p(2×2) asymmetric-dimer model of clean Ge(100), one impact of a neutral 50 eV Ar atom, θi = 0°, b = 0.78 Å from Ge at −3.0 Å and 1.28 Å from Ge at −4.4 Å relative to the top, T_slab = 0 K, at max force on the projectile by r²SCAN molecular dynamics (remark: one trajectory, not a mean) -> projectile force F_proj 70.9 eV/Å, rNN(projectile–Ge) 1.44 Å, projectile position along the inward surface normal, with the highest host atom as zero 1.98 Å, kinetic energy of the projectile 20.41 eV
Cu(111) with 9.1 nm⁻² of Cl added to the clean surface, one impact of a neutral 15 eV Ar atom, along the surface normal, aiming point 0.1 Å from the uppermost Cu atom, trajectory missing Cl 1.6 Å above the top by 1.83 Å and Cl 1.6 Å above the top by 1.97 Å, 0 K slab, at the instant of maximum force on the projectile by r²SCAN molecular dynamics (remark: one trajectory, not a mean) -> projectile force F_proj 10.7 eV/Å, kinetic energy of the projectile 6.44 eV
monolayer MoS2, one impact of a neutral 25 eV Xe atom, incident along the normal, aimed at a point 0.1 Å from the highest Mo atom, on a line that passes 1.77 Å from S at the top and 1.80 Å from S at the top, slab at 0 K, at the moment of the greatest force on the projectile by r²SCAN molecular dynamics (remark: one trajectory, not a mean) -> projectile force F_proj 16.7 eV/Å, rNN(projectile–S) 2.35 Å, projectile position along the inward surface normal, with the highest host atom as zero -1.17 Å, kinetic energy of the projectile 12.15 eV
fluorinated (-111) facet of m-HfO2 carrying 18.3 F per nm², one impact of a neutral 25 eV Ar atom, incident along the normal, on a line that passes 1.88 Å from F 1.8 Å above the top and 1.18 Å from F 1.2 Å above the top, slab at 0 K, at the moment of the greatest force on the projectile by r²SCAN molecular dynamics (remark: one trajectory, not a mean) -> projectile force F_proj 16.8 eV/Å, rNN(projectile–F) 1.72 Å, projectile position along the inward surface normal, with the highest host atom as zero -2.20 Å
Cl:Si0.5Ge0.5(100)-2×1 with one terminal Cl on each of the two atoms of every dimer, one impact of a neutral 50 eV Ar atom, impinging along the normal, aimed 0.1 Å from the highest Si, with the line 0.64 Å from an Cl atom 1.9 Å over the top and 0.10 Å from an Si atom in the top level, surface at 0 K, at maximum projectile force by r²SCAN molecular dynamics (remark: one trajectory, not a mean) -> projectile force F_proj 54.5 eV/Å, rNN(projectile–Cl) 1.44 Å, kinetic energy of the projectile 23.32 eV
Si(111) fully capped with H on top Si sites, 7.8 nm⁻² of which have been exchanged for Cl, one impact of a neutral 25 eV Ar atom, normal-incidence trajectory, lateral offset 1.72 Å from Cl (2.1 Å above top) and 1.72 Å from Si (at top), T = 0 K, evaluated when the force on the projectile is greatest by r²SCAN molecular dynamics (remark: one trajectory, not a mean) -> projectile force F_proj 10.7 eV/Å, rNN(projectile–Cl) 2.04 Å, projectile position along the inward surface normal, with the highest host atom as zero -2.87 Å, kinetic energy of the projectile 18.63 eV
bare (110) face of W, one impact of a neutral 25 eV Xe atom, normally incident on a substrate at 0 K, aimed 0.1 Å off the outermost tungsten atom, along a line 0.10 Å from top-layer tungsten and 1.48 Å from tungsten 2.1 Å beneath the top, when the projectile experiences its largest force by r²SCAN molecular dynamics (remark: one trajectory, not a mean) -> projectile force F_proj 57.1 eV/Å, rNN(projectile–W) 1.82 Å, projectile position along the inward surface normal, with the highest host atom as zero -1.67 Å, kinetic energy of the projectile 2.66 eV
unterminated amorphous Al2O3, one impact of a neutral 25 eV Ar atom, incidence along the surface normal, lateral distance 0.83 Å to the O atom 1.5 Å below the top and 1.21 Å to the Al atom 1.9 Å below the top, slab temperature 0 K, at peak projectile force by r²SCAN molecular dynamics (remark: one trajectory, not a mean; a learned potential made the glass) -> projectile force F_proj 21.1 eV/Å, rNN(projectile–O) 1.74 Å, projectile position along the inward surface normal, with the highest host atom as zero 0.29 Å, kinetic energy of the projectile 12.68 eV
low-cristobalite SiO2(101) bearing 4.9 OCH3/nm², one impact of a neutral 25 eV Ar atom, incident along the normal, aimed at a point 0.1 Å from the highest Si atom, on a line that passes 1.24 Å from H 1.9 Å above the top and 1.33 Å from C 0.8 Å above the top, slab at 0 K, at the moment of the greatest force on the projectile by r²SCAN molecular dynamics (remark: one trajectory, not a mean) -> projectile force F_proj 19.3 eV/Å, rNN(projectile–O) 1.75 Å, projectile position along the inward surface normal, with the highest host atom as zero -1.36 Å
monolayer WS2, one impact of a neutral 15 eV Ar atom, incidence 0° from the normal, target 0.1 Å from the outermost atom, S, straight path 0.10 Å from S at the top and 1.73 Å from W located 1.6 Å below the top, T_slab = 0 K, at the projectile's maximum-force instant by r²SCAN molecular dynamics (remark: one trajectory, not a mean) -> projectile force F_proj 17.8 eV/Å, rNN(projectile–S) 1.80 Å, projectile position along the inward surface normal, with the highest host atom as zero -1.56 Å, kinetic energy of the projectile 4.69 eV
initially bare TiN(100), after adding 8.4 Cl per nm², one impact of a neutral 50 eV Ar atom, perpendicular impact 0.1 Å from the topmost atom (Cl), trajectory 0.10 Å from Cl at +2.2 Å relative to the top and 0.10 Å from Ti at the top, substrate T = 0 K, at the time of greatest force on the projectile by r²SCAN molecular dynamics (remark: one trajectory, not a mean) -> projectile force F_proj 75.6 eV/Å, rNN(projectile–Cl) 1.33 Å, projectile position along the inward surface normal, with the highest host atom as zero -3.30 Å, kinetic energy of the projectile 14.98 eV